Simulation summary

Compound & Symmetry & System & Theory & Energy relative to the unstrained cell [meV/atom] & Mean in-plane stress, positive in tension [GPa] \\
\hline
MnCoB$_8$ & P2/m & (001) biaxial strain, ε = +3% & SevenNet-l3i5 (machine-learned potential) & 17.75 & 12.61 \\